Computed values

With DFT-HSE06, we obtain for ordered Rb₀.₅Li₀.₅AgTe (P3̄m1, no. 164) a theoretical energy gap of 1.42 eV.
Calculations on ZnCd₂S₃ (P3m1, no. 156) with r2SCAN+SOC yield a theoretical energy gap of 1.68 eV.
Calculations on GaInLa (P3m1, no. 156) with DFT-HSE06 yield a frequency of the lowest Γ-point optical mode (negative values denote imaginary frequencies) of 48.05 cm^-1.
With DFT-HSE06, we obtain for ScLuB₂O₆ (R3̄, no. 148) (under uniaxial strain of -0.5% in the [0001] direction) an a of 4.841 Å, a lattice constant c of 15.73 Å, a density of 5.266 g cm⁻³, a mean nearest-neighbour (NN) spacing of 1.536 Å, a shortest Sc nearest-neighbour distance of 2.120 Å and a first-shell Sc bond distance (max.) of 2.120 Å.
With r2SCAN+D3(BJ), we obtain for ordered CuSn₀.₅Si₀.₅O₃ (Pmm2, no. 25) (remark: not the ground state; without LO-TO splitting) a maximum zone-center phonon frequency (no LO-TO splitting) of 956 cm^-1.
With DFT-PBEsol, we obtain for ordered Hf₀.₅Zr₀.₅Co₂ (F4̄3m, no. 216) a mean density of states in a window of roughly ±0.2 eV centred on EF of 1.286 states/eV per atom, a Voigt–Reuss–Hill shear modulus of 103.0 GPa, a Hill-averaged Young's modulus of 266.1 GPa, a single-crystal elastic constant C11 of 325.8 GPa, a single-crystal elastic constant C12 of 157.7 GPa and a single-crystal elastic constant C44 of 117.9 GPa.
Calculations on BiHgOSe (C2, no. 5) with DFT-HSE06 yield a theoretical minimum direct band gap of 2.156 eV.
With MS-B86bl, we obtain for CuSr₂O₂F₂ (I4/mmm, no. 139) (remark: doubtful: it includes the strain energy of another functional's geometry) an enthalpy of formation of -2.52 eV/atom.